HSE06-D3(BJ)//r2SCAN+rVV10 predicts that the reaction Co* + 2 Cl* + 2 N2H4(g) → Co vacancy + CoCl2(N2H4)2(g) at a top Co atom (originally bonded to 5 Cl) on (10-14) surface of CoCl2 (1.49 nm² cell) (remark: not checked against measurements; another spin state is close in energy) has an energy change of the overall reaction per etched atom of 0.52 eV. RPBE//r2SCAN+rVV10 predicts that the reaction Hf* + 4 F* + 3 SiH4(g) → Hf vacancy + HfH3F(g) + 3 SiH3F(g) at a top Hf atom (originally bonded to 6 F) on a-HfOF2 (1.39 nm² cell) (remark: r2SCAN+rVV10 missed its lab check on which materials etch; one site of one small amorphous model) has an energy change of the overall reaction per etched atom of 4.33 eV. rev-vdW-DF2//r2SCAN+rVV10 gives the reaction Zr* + 4 F* + SiH4(g) → ZrHF3(g) + SiH3F(g) at the added Zr atom (originally bonded to 6 F) on β-ZrF4(100) slab with one ZrF4 unit added (1.54 nm² cell) (remark: r2SCAN+rVV10 missed its lab check on which materials etch) an energy change of the overall reaction per etched atom of 2.44 eV. HSE06-D3(BJ)//r2SCAN+rVV10 gives the etch reaction CuCl(s) + Hacac(g) → Cu(acac)(g) + HCl(g) of solid CuCl (F-43m) (remark: only r2SCAN+rVV10 has a lab check's verdict) an energy change of the overall reaction per etched atom of 2.88 eV.